Simulation summary

[rev-vdW-DF2 on r²SCAN+rVV10 geometries] a-Si:H supercell of composition H₁₂Si₁₀₈ (hydrogen atomic fraction 10%), reaction Si-H + HF → Si-F + H2 of one molecule with one Si-H bond, at a 1.5 Å bond chosen as representative, where the Si under attack has one H neighbor at 1.50 Å and three Si at 2.30, 2.30 and 2.36 Å, and the leaving H is bound to 1 Si (remark: the same calculation in r2SCAN+rVV10 missed its lab check on reaction energies; a learned potential made the glass; some cells of the glass have a lower form): reaction energy E_rxn (w.r.t. the isolated molecule and bare glass, by-product outgassed, negative if downhill) = -0.95 eV
[r²SCAN+rVV10] LaF₃ (0001) surface, reaction La(Me2amd)* + 2 F* → La vacancy + LaF2(Me2amd)(g) (Me2amd = N,N'-dimethylacetamidinate) at a top La atom (originally bonded to 9 F), 1.33 nm^2 surface supercell (remark: not checked against measurements): E_des of the etch product = 5.79 eV
[r²SCAN] an O vacancy holding one H in amorphous Ga2O3, charge -1, with H bonded to Ga at 1.58 Å, Ga at 1.90 Å, and 2.23 Å from the nearest O (remark: a learned potential made the glass; this method's wavenumbers just missed their lab check): ω_max of H (harmonic) = 1929 cm^-1, Bader charge on H = -0.46 e
[DD-r²SCAN] alpha-quartz SiO₂, B_Si-Hᵢ complex, total magnetic moment 1 μB for q = +1 and 0 μB for q = 0: mass-weighted atomic displacement between the relaxed +1 and 0 charge states = 4.90 amu^½ Å, largest atomic displacement between the +1 and 0 charge states = 0.69 Å
[r²SCAN+SOC + Boltzmann transport with a constant mean free path] Zr₅CuSn₃ in #193, r2SCAN-relaxed structure (remark: the same calculation in r2SCAN missed its lab check; a component's sign depends on the scattering that is assumed; may not be converged; so anisotropic that a polycrystal's value can lie far from the mean): weak-field ordinary Hall coefficient at 295 K with the magnetic field along the a axis = 0.553 ×10⁻¹⁰ m³/C, low-field ordinary Hall coefficient R_H at 295 K for B ∥ c = 6.38 ×10⁻¹⁰ m³/C, orientation-averaged normal Hall coefficient at 295 K (low field, negative for n-type conduction) = 2.50 ×10⁻¹⁰ m³/C
[RPBE//r²SCAN+rVV10] hydroxylated HfO₂ (monoclinic) (1̄11), 2.3 terminal + 2.3 bridging OH/nm^2, reaction O-H* + AlEt3 → O-AlEt2* + C2H6 (first ligand exchange), periodic surface cell, 1.31 nm² (remark: not checked against measurements; other bonds change too): reaction energy ΔE, separated reactants → separated products = -1.61 eV, reaction energy excluding product desorption (separated reactants to adsorbed products) = -0.99 eV
[HSE06-D3(BJ)//r²SCAN+rVV10] amorphous Ta2O5 with 4.7 OH per nm², reaction O-H* + HfCp2Me2 → O-Hf(C5H5)2Me* + CH4 (HfCp2Me2 = bis(cyclopentadienyl)dimethylhafnium), 1.27 nm² cell (remark: r2SCAN+rVV10 missed its lab check on barriers; one patch of a glass that a learned potential made; the saddle covers only part of the step; the slab has a lower form): barrier height measured from the adsorbed state = 0.46 eV, E_TS − E(separated reactants) = -1.12 eV
[r²SCAN with HSE06 band edges] Zn2SnO4 in P4122, Bi on Zn's site, on the 4c site with 4 O neighbours at a mean 1.99 Å (remark: spin-orbit coupling matters here, and is left out; the host's gap may be too narrow): E(+2/+1) - E_VBM = 0.82 eV, E_CBM - E(+2/+1) = 2.45 eV
[r²SCAN+SOC] A15 Mo₃Os in #223, r2SCAN-relaxed structure: ballistic conductance per unit area across the (001) plane = 0.761 ×10¹⁵ S/m², ballistic conductance per unit area across the (110) plane = 0.813 ×10¹⁵ S/m², ballistic conductance per unit area across the (111) plane = 0.839 ×10¹⁵ S/m²
[optB88-vdW//rev-vdW-DF2] an adlayer of EtCp on Mo(110), 1.75 nm² cell (remark: not checked against measurements): adlayer formation energy per adsorbate at 4.0/nm², with gaseous CH₄ and H₂ as reference states = 5.61 eV
[ωB97M-V//ωB97X-D3(BJ)] gas-phase dissociation Cu(NH2)(acac)⁻ → Cu(NH2)⁻ + acac, acac: acetylacetonato (remark: not checked against measurements; the double hybrid and the other functionals disagree): D(0 K) = 4.10 eV
[r²SCAN] low-density amorphous InGaZnO₄ (5.53 g/cm³), O atom (of a hydroxyl; neighbours Ga at 1.86 Å (which has 4 O), Ga at 1.90 Å (4 O); H at 1.033 Å; 1.03 Å from the defect) at interstitial H (charge +1; as a hydroxyl; nearest metals Ga at 2.3 Å, Ga at 2.3 Å, Zn at 2.5 Å, In at 2.9 Å and In at 3.0 Å) (remark: such values missed their lab check; a learned potential made the glass; includes a lasting rearrangement of the glass): oxygen-17 quadrupolar coupling C_Q = 6.92 MHz, asymmetry parameter of the nuclear quadrupole interaction = 0.04